Simulation summary

r2SCAN meta-GGA run on RbGe (space group I41/acd) finished: D_calc = 3.77 g cm⁻³, energy above the convex hull of competing phases = 10 meV/atom, E_coh = 2.58 eV/atom; vs experiment: RbGe (cubic, P-43n): density 3.63 g/cm³